According to transition-state theory on r2SCAN+rVV10, the reaction N-H* + MoO2Cl2 → N-MoO2Cl* + HCl at a full inhibitor layer of trichloro(propyl)silane (bound by Si(nPr)Cl3 + H* → SiC3H7Cl2* + HCl; 2.6 per nm²) on amorphous Si3N4 with 4.3 NH2 and 4.3 NH per nm² (1.16 nm² cell, gas at 10 Pa) (remark: not checked against measurements; from a constrained structure, not a true saddle; its edge-sharing tetrahedra may be unusually reactive; one patch of a glass that a learned potential made; the products lie above the transition state; the slab has a lower form; with estimated vibrations) has a log10 of the net rate per site in s⁻¹, ignoring competing reactions (250 °C) of -4.8, a log10 of the net rate per site in s⁻¹, ignoring competing reactions (400 °C) of -3.8 and a log10 of the net rate per site in s⁻¹, ignoring competing reactions (550 °C) of -3.1.
According to transition-state theory on rev-vdW-DF2//r2SCAN+rVV10, the reaction [C4H12NSi]* + Mo(CO)6 → [C4H12NSi]Mo(CO)5* + CO at a full inhibitor layer of bis(dimethylamino)dimethylsilane (bound by SiMe2(NMe2)2 + H* → SiC4H12N* + C2H7N; 2.1 per nm²) on OH-terminated amorphous SiO2 (4.1 OH nm⁻²) (1.45 nm² supercell, gas pressure 10 Pa) (remark: not checked against measurements; one patch of a glass that a learned potential made; the slab has a lower form; with estimated vibrations) has a log10 of the net rate per site in s⁻¹, ignoring competing reactions (150 °C) of -14.3, a log10 of the net rate per site in s⁻¹, ignoring competing reactions (250 °C) of -11.6 and a log10 of the net rate per site in s⁻¹, ignoring competing reactions (350 °C) of -9.7.
According to transition-state theory on optB88-vdW//r2SCAN+rVV10, the reaction AlMe3 → AlMe2* + Me* (AlMe3 = trimethylaluminium) at a full inhibitor layer of (dimethylamino)trimethylsilane (bound by SiMe3(NMe2) → SiC5H14N* + ½ H2; 1.9 per nm²) on bare ruthenium(0001) (1.57 nm² supercell, gas pressure 10 Pa) (remark: not checked against measurements; from a constrained structure, not a true saddle; other bonds change too; the inhibitors move aside, over an unknown barrier; the product can fall back, so it assumes a further step that takes 1 s; the top may be a constrained point on the way into the layer; with estimated vibrations) has a log10 of the net rate per site in s⁻¹, ignoring competing reactions (150 °C) of 3.3, a log10 of the net rate per site in s⁻¹, ignoring competing reactions (250 °C) of 0.0 and a log10 of the net rate per site in s⁻¹, ignoring competing reactions (350 °C) of -2.3.
According to transition-state theory on r2SCAN+rVV10, the reaction O-[C4H12NSi]* + MoO2Cl2 → O-MoOCl2(O[C4H12NSi])* at a full inhibitor layer of bis(dimethylamino)dimethylsilane (bound by SiMe2(NMe2)2 + H* → SiC4H12N* + C2H7N; 1.8 per nm²), less one molecule per cell, on OH-terminated amorphous Al2O3 (7.2 OH nm⁻²) (1.11 nm² supercell, gas pressure 10 Pa) (remark: not checked against measurements; an unconfirmed saddle; one patch of a glass that a learned potential made; other bonds change too; the product can fall back, so it assumes a further step that takes 1 s; the slab has a lower form; with estimated vibrations) has a log10 of the net rate per site in s⁻¹, ignoring competing reactions (250 °C) of -3.8, a log10 of the net rate per site in s⁻¹, ignoring competing reactions (400 °C) of -5.7 and a log10 of the net rate per site in s⁻¹, ignoring competing reactions (550 °C) of -7.2.
According to transition-state theory on rev-vdW-DF2//r2SCAN+rVV10, the reaction AlMe3 → AlMe2* + Me* (AlMe3 = trimethylaluminium) on bare molybdenum(110) (1.12 nm² supercell, gas pressure 10 Pa) (remark: this method missed its lab check on sticking probabilities; a lower path may exist; a lower, reacted state exists) has a log10 of the net rate per site in s⁻¹, ignoring competing reactions (150 °C) of 4.5, a log10 of the net rate per site in s⁻¹, ignoring competing reactions (250 °C) of 4.4, a log10 of the net rate per site in s⁻¹, ignoring competing reactions (350 °C) of 4.3 and a log10 of the net rate per site in s⁻¹, ignoring competing reactions (450 °C) of 2.3.
At the transition-state theory on optB88-vdW//r2SCAN+rVV10 level, the reaction SiMe2(C2H4CF3)(NMe2) → SiMe2(C2H4CF3)* + NMe2* (SiMe2(C2H4CF3)(NMe2) = (dimethylamino)dimethyl(3,3,3-trifluoropropyl)silane) on bare Cu(111) (0.88 nm² cell, gas at 10 Pa) (remark: r2SCAN+rVV10 missed its lab check on sticking probabilities; crowded by its periodic images; the product can fall back, so it assumes a further step that takes 1 s; with estimated vibrations) shows a log10 of the net rate per site in s⁻¹, ignoring competing reactions (150 °C) of -11.9, a log10 of the net rate per site in s⁻¹, ignoring competing reactions (250 °C) of -11.9, a log10 of the net rate per site in s⁻¹, ignoring competing reactions (350 °C) of -12.4 and a log10 of the net rate per site in s⁻¹, ignoring competing reactions (450 °C) of -12.7.
At the transition-state theory on rev-vdW-DF2//r2SCAN+rVV10 level, the reaction [CH3S]* + HfCp(NMe2)3 → NMe2* + [CH3S]Hf(C5H5)(NMe2)2 (HfCp(NMe2)3 = (cyclopentadienyl)tris(dimethylamido)hafnium) at a full inhibitor layer of methanethiol (bound by MeSH → CH3S* + ½ H2; 8.1 per nm²), less one molecule per cell, on bare tungsten(110) (1.48 nm² supercell, gas pressure 10 Pa) (remark: not checked against measurements; from a constrained structure, not a true saddle; its electronic state is in doubt; the final products' energy is unknown; the reference layer relaxed to a lower form; with estimated vibrations) shows a log10 of the net rate per site in s⁻¹, ignoring competing reactions (150 °C) of -63.0, a log10 of the net rate per site in s⁻¹, ignoring competing reactions (250 °C) of -52.3 and a log10 of the net rate per site in s⁻¹, ignoring competing reactions (350 °C) of -45.1.
According to transition-state theory on optB88-vdW//r2SCAN+rVV10, the reaction Ru(tmm)(CO)3 → Ru(tmm)(CO)2* + CO (Ru(tmm)(CO)3 = tricarbonyl(trimethylenemethane)ruthenium) at a full inhibitor layer of (dimethylamino)trimethylsilane (bound by SiMe3(NMe2) + H* → SiC3H9* + C2H7N; 2.5 per nm²) on amorphous Si2N2O (1.7 NH2/nm², 3.4 OH/nm², 3.4 NH/nm²) (1.18 nm² supercell, gas pressure 10 Pa) (remark: not checked against measurements; a spectator ligand has slipped on or left its metal; from a constrained structure, not a true saddle; its edge-sharing tetrahedra may be unusually reactive; one patch of a glass that a learned potential made; the slab has a lower form; with estimated vibrations) has a log10 of the net rate per site in s⁻¹, ignoring competing reactions (150 °C) of -25.3, a log10 of the net rate per site in s⁻¹, ignoring competing reactions (250 °C) of -20.5 and a log10 of the net rate per site in s⁻¹, ignoring competing reactions (350 °C) of -17.2.